First-principles data

half-Heusler FeTiTe, neutral tellurium antisite on the titanium site, pure-element reservoirs, 48-atom supercell by MS-PBEl (remark: doubtful: it includes the strain energy of another functional's geometry) => formation energy 3.41 eV
Ti2WCo (P4/mmm), neutral Ti vacancy, 32-atom cell, from the pure elements by r2SCAN+rVV10 (remark: doubtful: it includes the strain energy of another functional's geometry) => formation energy 3.75 eV
MoWS2Te2 (Pm, monoclinic), neutral sulfur antisite on the tellurium site (site 4 of 4), pure-element reservoirs, 24-atom supercell by rVV10 => formation energy -1.47 eV
AlCu3Ca2Ge4 (P-4m2, tetragonal), neutral oxygen interstitial, pure-element reservoirs, 30-atom supercell by HSE06 hybrid DFT (remark: doubtful: it includes the strain energy of another functional's geometry) => formation energy -1.97 eV